DFT results

Q: What does transition-state theory on optB88-vdW//r2SCAN+rVV10 give for the reaction HfCp2Cl2 → C10H9Cl2Hf* + H* (by C-H scission; HfCp2Cl2 = dichlorobis(cyclopentadienyl)hafnium) on bare Ru(0001) (1.01 nm² cell, gas at 10 Pa) (remark: r2SCAN+rVV10 missed its lab check on sticking probabilities; a higher saddle may lie on the way; a lower path may exist; assumes that the H is carried off; other bonds change too; with estimated vibrations)?
A: The log10(net TOF / s⁻¹) at 150 °C, without competing reactions is 4.1, the log10(net TOF / s⁻¹) at 250 °C, without competing reactions is 4.1, the log10(net TOF / s⁻¹) at 350 °C, without competing reactions is 4.0 and the log10(net TOF / s⁻¹) at 450 °C, without competing reactions is 4.0.

Task: estimate the r2SCAN result for cubic carbon in Fd-3m ((111)[1-10] shear loading, all other σ_ij = 0).
Answer: modulus of rigidity at low strain 525 GPa

Task: estimate the PBEsol ΔSCF on r2SCAN+rVV10 geometries result for a Hf atom (bonded to 4 Cl, and to 2 O of the surface) of intact adsorbed HfCl4 on HfO2(-111) (monoclinic, hydroxylated, 2.3 terminal OH nm⁻² + 2.3 bridging OH nm⁻²) (surface coverage 0.76 nm⁻²) (remark: not checked against measurements; partly dissociated, with a bond stretched by over 18%; at best metastable, as a reacted form is lower; a bond of the surface opens; less sure for a transition metal in a compound).
Answer: Hf 4f7/2 core-level shift with respect to Hf bound to 4 Cl atoms in gaseous HfCl4 -2.30 eV

Task: estimate the RPBE + dilute-defect thermodynamics result for Y on Al's site paired with interstitial Al in Al3Y in P63/mmc (lowest such form found) (remark: not checked against measurements).
Answer: effective formation energy at 300 °C in the stoichiometric crystal 4.96 eV, apparent activation energy of defect formation at 300 °C for a 0.2 at.% Al excess 6.04 eV and apparent activation energy of defect formation at 300 °C for a 0.2 at.% Y excess 3.02 eV

Q: What does HSE06 give for interstitial Zn in h-BN in P63/mmc (with the pure elements as reservoirs) (remark: a lower state may be missing; not checked against measurements)?
A: The formation energy with the Fermi level at midgap is 4.88 eV, the ground-state defect charge for E_F − E_V = E_g/2 is 1 e, the defect formation energy of the +2 charge state for E_F at the valence band edge is -0.28 eV, the defect formation energy of the +1 charge state for E_F at the valence band edge is 2.13 eV, the defect formation energy of the 0 charge state for E_F at the valence band edge is 5.10 eV and the defect formation energy of the -1 charge state for E_F at the valence band edge is 10.27 eV.

Task: estimate the HSE06-D3(BJ)//r2SCAN+rVV10 result for the etch step (*O)Si(CH3)3 + HF(g) + NH3(g) → *OH + NH3(g) + SiF(CH3)3(g) (HF breaking the last Si-O back bond, with NH3 as the proton's relay) on SiO2(101) surface in the α-cristobalite phase with a silanol number of 4.9 OH/nm² (single silanols) (periodic slab with a lateral area of 1.63 nm²) (remark: r2SCAN+rVV10 missed its lab check on barriers; a higher saddle may lie on the way; a lower path may exist; other bonds change too; the saddle covers only a later part of the step).
Answer: reaction barrier measured from the adsorbed initial state 1.32 eV, transition-state energy relative to the separated reactants -0.21 eV and max(E_later − E_earlier) over all pairs of states on the reaction pathway, desorption included 1.58 eV

Q: What does rev-vdW-DF2 give for RhCl(CO)2* + H* → Rh(CO)2* + HCl* on Rh(111) (11.9 H/nm² precoverage) (simulation cell of 1.01 nm² in the surface plane) (remark: this method missed its lab check on clean surfaces' barriers; no saddle was found on the path)?
A: The barrier along the proposed path, relative to the separately adsorbed reactants is 1.38 eV.

Q: What does BEEF-vdW on rev-vdW-DF2 geometries give for an ordered monolayer of the thiol C10H5F17S (R-SH → RS* + ½ H2, R = 1H,1H,2H,2H-perfluorodecyl) on clean Au(111) (3.43 × 10¹⁴ molecules/cm², 1 per cell) (remark: not checked against measurements; without the metal adatoms that real thiolates bind; without the herringbone reconstruction)?
A: The grafting energy per molecule from the vapour onto the ungrafted surface (favourable when negative) is -0.99 eV.

Q: What does RPBE ΔSCF on r2SCAN+rVV10 geometries give for a surface Co atom (bonded to 7 Si, and to Si of the adsorbate; 0.4 Å below the adsorbate-free surface's top heavy atom) beside reacted SiCl4 (split into Cl2Si (on Co) and 2 × Cl (on Co and Si)) on pristine CoSi2(111) terminated by a complete Si–Co–Si triple layer (surface coverage 0.91 nm⁻²) (remark: its lab check passed, but had no case like this; other products may be lower)?
A: The binding energy offset of the cobalt 2p3/2 photoemission peak from the substrate's own peak is 0.38 eV.

Task: estimate the rev-vdW-DF2 result for substitutional N at a site 3.7 Å below the Cu(110) surface (N shifts off the site during geometry optimization) (remark: this method missed its lab check on pure metals).
Answer: formation energy of substitutional N at the Cu site relative to NH3(g) − 3/2 H2(g) and Cu(s) 3.49 eV

Task: estimate the r2SCAN result for scandium-doped ZrO2 in the polar Pca2_1 phase, Sc on 6.25% of cation sites with compensating V_O on 1.56% of O sites ((111) film with ε_xx = ε_yy = -2% in the film plane, one Zr30Sc2O63 SQS supercell, homogeneous reversal via space group Pbcm, O atoms traversing the cation planes) (remark: not checked against measurements).
Answer: ferroelectric switching barrier 131.7 meV per formula unit, energy difference between the reversed and initial states at fixed dopant positions 6.2 meV per formula unit and c-axis spontaneous polarization, half the polarization change on switching 66.6 μC/cm²

Task: estimate the PBE0-D3(BJ)/SMD//B3LYP-D4 result for H3O⁺-mediated hydrolysis of the Si–O bond of Si(OCH3)2(CH2CH2CH3)-OCH3 in water (3 additional explicit H₂O, etchant at 1 mol L⁻¹, associative reaction path) (remark: this method missed its lab check; probably too high, as the hydronium must stay beside the bond).
Answer: free energy of activation ΔG_act (25 °C, max. rise from reactants or any prior minimum) 90.3 kJ/mol and log10 of the pseudo-first-order Eyring rate constant per bond in s⁻¹ at 25 °C and 1 mol/L etchant -3.0

Task: estimate the r2SCAN+rVV10 result for HF/Si(100) at a coverage of 0.8 HF per nm², starting from the clean p(2×2) buckled-dimer surface (lateral cell area of 1.18 nm²).
Answer: number of severed backbonds in the slab cell 0.0

Task: estimate the r2SCAN result for As substituting for N in orthorhombic disilicon dinitride oxide in Cmc21 (remark: this charge state isn't settled).
Answer: QTAIM charge of the As atom with the defect in the -3 charge state -1.52 e

Q: What does PBEsol give for the fcc Rh(111) / Si-terminated fluorite NiSi2(111) junction (from bottom to top, interface supercell of 13:7 surface cells, strain no more than 2%, close-packed rows 5° off those of the crystal before) (remark: the same calculation in r2SCAN missed its lab check; an idealized interface)?
A: The W_a for NiSi2 over Rh is 4.02 J/m2.

Q: What does r2SCAN ΔSCF on r2SCAN+rVV10 geometries give for an O atom (in C7H7O; bonded to C, and to Si of the surface) of reacted benzaldehyde (turned into C7H7O (with H from the slab, on Si)) on Si0.5Ge0.5(100)-(2×1), with one H on each dimer atom (coverage 0.82 per nm²) (remark: its lab check passed, but had no case like this; one random arrangement of the alloy; other products may be lower)?
A: The E_B(O 1s) (adsorbate-free surface E_vac = 0, calibrated to one experimental line) is 536.41 eV.

Task: estimate the r2SCAN result for interstitial Mo in TaC in Fm-3m (remark: not checked against measurements).
Answer: impurity formation energy of Mo with μ_Mo = E_bulk(Mo) 10.80 eV

Task: estimate the r2SCAN-D4/SMD//B3LYP-D4 with 12 explicit outer waters result for the aqueous equilibrium [Ga(NH2OH)(H2O)5]³⁺ + NH2OH ⇌ [Ga(NH2OH)2(H2O)4]³⁺ + H2O (ligand, in any protonation state: hydroxylamine) (remark: the same calculation in ωB97M-V/SMD missed its lab check; the method's mean absolute error on like measurements is 1.9 log units).
Answer: base-10 logarithm of the binding constant K at 25 °C 6.3

Task: estimate the r2SCAN result for an In atom (bonded to 6 O; 3.67 Å from the defect) at an O vacancy (charge +2; the missing O was bonded to 4 In; nearest metals In at 2.3 Å, In at 2.3 Å, In at 2.6 Å, In at 2.6 Å and In at 3.3 Å) in amorphous indium gallium zinc oxide with an atomic ratio of In:Ga:Zn = 4:2:3 (remark: such values missed their lab check, which had only other elements; a learned potential made the glass).
Answer: ¹¹⁵In NQCC (C_Q) -283 MHz and quadrupolar asymmetry 0.85

Task: estimate the B2GP-PLYP-D3(BJ)//ωB97X-D3(BJ) result for gaseous BMe2(OMe) (name: methoxydimethylborane) (remark: not checked against measurements).
Answer: vertical ionisation energy (VIE) 10.37 eV and adiabatic ionisation potential (AIP) 9.54 eV

Q: What does HSE06 on r2SCAN geometries give for an O atom (bonded to 1 In and 4 Zn; 3.02 Å from the defect) at an O vacancy (charge 0; the missing O was bonded to 2 In and 2 Zn; nearest metals Zn at 1.5 Å, In at 1.9 Å, In at 2.4 Å, Zn at 2.6 Å and Zn at 3.0 Å) in In-Zn-O in the amorphous phase (In:Zn at. ratio 1:3) (remark: such values missed their lab check; a learned potential made the glass; it may ionize in a larger cell; includes a lasting rearrangement of the glass; the sign means little, as η is near 1)?
A: The ¹⁷O quadrupole coupling C_Q (eQV_zz/h) is -3.62 MHz.

Task: estimate the r2SCAN + a wind-force scattering model result for the hop of a host Cu atom into an adjacent Cu vacancy in tetragonal copper dialuminide in I4/mcm (4.24 Å hop along (-0.5, -0.5, 0) in fractional coordinates) (remark: this method missed its lab check; the jump passes through an intermediate minimum).
Answer: electron-wind coefficient K = Z*_wind ρ for current along the jump (negative for a push along the electron flow) -111 μΩ cm

Task: estimate the PBEsol result for zinc- and titanium-codoped wurtzite Al0.67Sc0.33N, with 2.08% and 2.08% of cation sites occupied, respectively (fully relaxed, single Al30Sc16TiZnN48 SQS) (remark: the same calculation in r2SCAN+rVV10 missed its lab check).
Answer: high-frequency dielectric constant perpendicular to the c axis 5.54 and out-of-plane optical dielectric constant (parallel to c) 5.90

Q: What does r2SCAN give for an O atom (bonded to 3 In and 1 Zn; 3.82 Å from the defect) at interstitial H (charge -1; as a hydroxyl; nearest metals In at 2.5 Å, Zn at 2.6 Å, In at 2.6 Å, Ga at 2.8 Å and Zn at 2.8 Å) in a-InGaZnO4 (cooling rate 3 K/ps) (remark: such values missed their lab check; a learned potential made the glass; it may ionize in a larger cell; metals trap two of the electrons, and in HSE06 such forms are almost never as stable as charge +1)?
A: The ¹⁷O quadrupole coupling C_Q (eQV_zz/h) is 2.15 MHz and the quadrupolar asymmetry is 0.71.

Task: estimate the LAK ΔSCF on r2SCAN geometries result for an In atom (with a share of the trapped electrons; neighbours O at 2.06, 2.18, 2.21 and 2.35 Å; nearest metal In at 2.77 Å; 3.78 Å from the defect) at interstitial H (charge -1; as a hydroxyl; nearest metals Ga at 2.3 Å, Ga at 2.5 Å, In at 2.7 Å, Ga at 2.9 Å and In at 3.1 Å) in amorphous In-Ga oxide (In:Ga = 1:2) (remark: not checked against measurements; a learned potential made the glass; metals trap two of the electrons, and in HSE06 such forms are almost never as stable as charge +1; without the cell's charged background, about 0.2 eV higher per unit of positive charge).
Answer: In 3d binding energy relative to the average for indium in the defect-free film -0.39 eV

Task: estimate the r2SCAN-D4//ωB97X-D3(BJ) result for electron attachment to an isolated HCOOH molecule with dissociation into neutral HCO and the OH⁻ anion (parent molecule: formic acid) (remark: not checked against measurements).
Answer: thermodynamic threshold (T = 0 K) 2.93 eV

Task: estimate the HSE06 on r2SCAN geometries result for K interstitial in hydrogenated amorphous silicon nitride (a-SiN:H, 20 at.% H) (in charge state +1, E_F = (E_VBM + E_CBM)/2, averaged over the most favourable site per cell) (remark: not checked against measurements; the glass is a bond-switching model; the guest binds to a flaw of the glass in some cells).
Answer: insertion energy relative to an isolated K atom -1.94 eV

Task: estimate the B2GP-PLYP-D3(BJ)//ωB97X-D3(BJ) result for the gas-phase ion-pair formation e⁻ + GaH3(OMe2) → GaH2(OMe2)⁺ + H⁻ + e⁻ (remark: not checked against measurements).
Answer: thermodynamic threshold (T = 0 K) 8.33 eV

Q: What does rev-vdW-DF2 give for the reaction MoCp2Cl2* + B* → MoCp2Cl* + BCl* on Mo(110) (remark: this method missed its lab check; the barrier may be far too high, as the path may not begin at the reactant's lowest pose)?
A: The E_a relative to separately adsorbed reactants is 1.60 eV.

Q: What does ωB97M-V/SMD//B3LYP-D4 give for the first transition state in the aqueous oxidation of the Si-Si bond of Si(SiH3)(OH)2-SiH3 (a cluster model of silicon) by peracetic acid (3 further explicit waters, etchant at 1 mol/L, multistep oxidation; at this point: Si-O forms and 3 H transfers)?
A: The Wiberg bond order between the central Si and the leaving Si is 0.87, the partial charge on the central Si from IAO population analysis is 1.10 e, the IAO partial charge of the leaving silicon atom is 0.29 e and the Si-O WBO (bond being formed) is 0.39.

Q: What does HSE06 on r2SCAN geometries give for an In atom (bonded to 6 O at 2.09 to 2.33 Å) in In-Ga-O in the amorphous phase (In:Ga at. ratio 3:1) (undefected host, quenched structure no. 1) (remark: such values missed their lab check, which had only other elements; a learned potential made the glass; the sign means little, as η is near 1)?
A: The ¹¹⁵In NQCC (C_Q) is 230 MHz.

Q: What does rev-vdW-DF2 on r2SCAN+rVV10 geometries give for one Ne atom in organosilicate glass (SiCOH) with two methyl groups to three Si (modelled as Si27C18O45H54) (at one cell's lowest site, centred 2.35 Å from the nearest atom of the undisturbed glass, closest contact Ne to H 2.49 Å) (remark: not checked against measurements; the glass is a bond-switching model)?
A: The incorporation energy relative to the isolated gas species (negative if bound) is -0.04 eV.